Within GFN1-xTB (tight binding), Al₃P₂As (I4̄m2) (remark: without LO-TO splitting) is found to have a top optical phonon of 406 cm⁻¹. Ga₃AlSb₄ (Pmm2) was studied in GGA-PBEsol, where its longest distance from Sb to its first shell of neighbours equals 2.668 Å.